DFT results

r2SCAN gives Ti₄AlCN₂ (space group P6₃/mmc) an interband ε2 at 3 eV of 13 and an interband ε2 at 5 eV of 10.
r2SCAN predicts that TaMoIr₆ (space group P4/mmm) has an interband ε2 at 3 eV of 31 and an interband ε2 at 5 eV of 13.